A sodium atom occupying a barium lattice site (Na_Ba) in scheelite-type BaWO4 [I41/a] (site fraction 1/8) was studied in BEEF-vdW, where its net spin moment of the cell equals 0.997 μB and its largest spin moment on one atom equals 0.059 μB.
A neutral Cd vacancy (site 2 of 2) in Mg2CdZnO4 [Pm] (32-atom cell) was studied in DFT-r2SCAN, where its net spin moment of the cell equals 2 μB and its largest spin moment on one atom equals 0.512 μB.
Neutral calcium on the iodine site (Ca_I) in rhombohedral KCa2O6I [R3] (40 atoms/cell) was studied in mBEEF, where its net spin moment of the cell equals 5 μB and its largest spin moment on one atom equals 0.914 μB.
A neutral Y vacancy in Y2LuAlO6 [R-3] (30-atom cell) was studied in DFT-r2SCAN (remark: doubtful), where its net spin moment of the cell equals 3 μB.
Within TASK, neutral gallium on the bismuth site (Ga_Bi) in orthorhombic Ga2BiSbO8 [Cmmm] (48 atoms/cell) is found to have a net spin moment of the cell of 0.003 μB and a largest spin moment on one atom of 0.001 μB.
Within rev-vdW-DF2, an arsenic atom occupying a sulfur lattice site (As_S) in trigonal Ga4TeSe2S [P3m1] (site fraction 1/4) (remark: doubtful) is found to have a net spin moment of the cell of 0.322 μB and a largest spin moment on one atom of 0.031 μB.
Within DFT-PBEsol, a sulfur atom occupying a fluorine lattice site (S_F) (site 3 of 4) in monoclinic TlInTiF6 [Cm] (site fraction 1/24) is found to have a net spin moment of the cell of 1 μB and a largest spin moment on one atom of 0.201 μB.
Within DFT-PBEsol, a titanium atom occupying a zinc lattice site (Ti_Zn) in kesterite Cu2ZnGeS4 (site fraction 1/4) (remark: doubtful: the moment doesn't fit the electron count, so bands are partly filled on this k-mesh) is found to have a net spin moment of the cell of 1.407 μB and a largest spin moment on one atom of 0.803 μB.
Within rVV10, an antimony atom occupying a selenium lattice site (Sb_Se) (next to 3 Zr) in trigonal ZrSn3S6Se2 [P3m1] (site fraction 1/6) (remark: doubtful: the moment doesn't fit the electron count, so bands are partly filled on this k-mesh) is found to have a net spin moment of the cell of 0.750 μB and a largest spin moment on one atom of 0.213 μB.
Within r2SCAN+rVV10, a neutral H interstitial in KBaCoH6 [F-43m] (36-atom cell) is found to have a net spin moment of the cell of 1 μB and a largest spin moment on one atom of 0.631 μB.
Within BEEF-vdW, Ni substituting for W in 2H-WSe2 [P63/mmc] (1 in 18) (remark: doubtful: the moment doesn't fit the electron count, so bands are partly filled on this k-mesh) is found to have a net spin moment of the cell of 1.003 μB and a largest spin moment on one atom of 0.220 μB.
Within DFT-PBEsol, a tantalum atom occupying a molybdenum lattice site (Ta_Mo) (site 1 of 2) in orthorhombic Mo2RhCo5 [Amm2] (site fraction 1/8) is found to have a net spin moment of the cell of 6.129 μB and a largest spin moment on one atom of 0.519 μB.
A magnesium atom occupying a lithium lattice site (Mg_Li) in orthorhombic LiH2AsOF6 [Imma] (site fraction 1/4) was studied in DFT-r2SCAN, where its net spin moment of the cell equals 1 μB and its largest spin moment on one atom equals 0.255 μB.
Within DFT-r2SCAN, Er substituting for Sn in stannite Cu2CdSnS4 [I-42m] (1 in 4) (remark: doubtful) is found to have a net spin moment of the cell of 3.126 μB and a largest spin moment on one atom of 2.942 μB.
A cadmium atom occupying a gallium lattice site (Cd_Ga) in trigonal Sr3Ga3Si2SbO14 [P321] (site fraction 1/6) was studied in Hartree-Fock, where its net spin moment of the cell equals 1 μB and its largest spin moment on one atom equals 0.369 μB.
A lead atom occupying a bismuth lattice site (Pb_Bi) in rhombohedral BaSrBiSbO6 [R3] (site fraction 1/4) was studied in r2SCAN+rVV10 (remark: doubtful), where its net spin moment of the cell equals 0.926 μB.
Within DFT-PBEsol, a calcium atom occupying a gallium lattice site (Ca_Ga) in wurtzite GaN [P63mc] (site fraction 1/18) is found to have a net spin moment of the cell of 0.997 μB and a largest spin moment on one atom of 0.129 μB.
Within TASK, neutral hydrogen at an interstitial site (H_i) in tetragonal BaCuSi2O6 [I4/mmm] (40 atoms/cell) is found to have a net spin moment of the cell of 5 μB and a largest spin moment on one atom of 0.883 μB.
Within DFT-r2SCAN, a neutral Mn-on-U antisite in Ba2UMnO6 [Fm-3m] (40-atom cell) is found to have a net spin moment of the cell of 21 μB and a largest spin moment on one atom of 4.234 μB.
A magnesium atom occupying a lithium lattice site (Mg_Li) (site 3 of 4) in rhombohedral Li4CuCl5 [R3m] (site fraction 1/16) was studied in DFT-PBEsol (remark: doubtful: the moment doesn't fit the electron count, so bands are partly filled on this k-mesh), where its net spin moment of the cell equals 0.556 μB and its largest spin moment on one atom equals 0.043 μB.
Within rVV10, Si substituting for Sb (site 3 of 4) in Sb2S3 [P-1] (1 in 16) is found to have a net spin moment of the cell of 1 μB and a largest spin moment on one atom of 0.222 μB.
A neutral hydrogen monovacancy (V_H) (6-fold site) in a sheet of LaH2Cl (72 atoms/cell) was studied in vdW-DF2, where its net spin moment of the cell equals 1 μB and its largest spin moment on one atom equals 0.115 μB.
Within DFT-r2SCAN, a bismuth atom occupying a lead lattice site (Bi_Pb) in cubic NaHgPbSb [F-43m] (dopant: Bi, 25%) (remark: doubtful) is found to have a net spin moment of the cell of 0.000 μB and a largest spin moment on one atom of 0.000 μB.
Within HSE03, neutral ruthenium on the sodium site (Ru_Na) in trigonal Na2RuF6 [P-31m] (27 atoms/cell) is found to have a net spin moment of the cell of 5 μB and a largest spin moment on one atom of 1.036 μB.